ordered Hf$_{0.5}$Zr$_{0.5}$O$_{2}$ (space group Pc), nitrogen at the oxygen position next to lanthanum at the zirconium position, polar o-phase, alternating Hf/Zr (001) layers, q = +2, 3-coordinate O site, defect point group C1
functional: r²SCAN
⟨d(N–O)⟩ over 2 O neighbors of the defect N: 1.469 angstrom
total spin moment m$_{spin}$: 0 μ_B